{"compound": "C1 N3 Nb3 Ti1", "space_group": "P4mm, tetragonal", "method": "hybrid DFT (HSE06)", "DOS near EF (about ±0.2 eV) [states/eV per atom]": 0.353}
{"compound": "C4 Hf1 V3", "space_group": "Pmm2, orthorhombic", "method": "DFT (r2SCAN)", "remark": "without LO-TO splitting", "highest optical phonon frequency at Γ [cm^-1]": 716}